First-principles data

* rhombohedral AlLaO3 (R-3c), La vacancy paired with Al-site Hf, lowest-energy configuration for each charge state: HSEsol (remark: rough, as the host's stress is far from linear; not checked against measurements) pressure coefficient of ε(-1/-2) − EV -2 meV/GPa, linear pressure coefficient of E_CBM − ε(-1/-2) -9 meV/GPa
* alpha-quartz O2Si, Na interstitial paired with Si-site Mg, lowest-energy configuration for each charge state: hybrid DFT (HSE06) (remark: depends on the cell's size; not checked against measurements) pressure coefficient of ε(0/-1) − EV -16 meV/GPa, linear pressure coefficient of E_CBM − ε(0/-1) 121 meV/GPa